Simulation summary

scheelite-type KIO4 | HSEsol | a-axis length 5.721 angstrom | cell length c 12.297 angstrom [expt.: a = 5.76, c = 12.66 Å (H0_4 type)]